Computed values

Q: What does LAK on r2SCAN geometries give for a Zn atom (bonded to 4 O; 2.86 Å from the defect) at interstitial H (charge -1; as H on metal; nearest metals In at 1.9 Å, In at 2.2 Å, Ga at 2.8 Å, Zn at 2.9 Å and In at 2.9 Å) in amorphous multicomponent oxide with In, Ga and Zn cations in a mole ratio of 3:1:1 (remark: such values missed their lab check; a learned potential made the glass; usually not the lowest form at this charge)?
A: The quadrupole coupling C_Q of ⁶⁷Zn is -16.3 MHz.